* NiZnNbMg in F-43m, No. 216: WC DOS within ~0.2 eV of E_F 0.641 states/eV per atom, ⟨v_F⟩ 3.145 10⁵ m/s
* LiNaLa2Sr2S2Se4 in Amm2, No. 38: PET-OMat-S (machine-learned potential) formation enthalpy -1.8 eV per atom
* Ti3S2Te4 in P3m1: DFT-HSE06 (remark: doubtful: the average over energy may be far from the value at the Fermi level itself, and can even change the other way) DOS within ~0.2 eV of E_F 0.242 states/eV per atom
* AuPtPd2 in P4/mmm, No. 123: SevenNet-0 (machine-learned potential) cell volume per atom 16 A^3/atom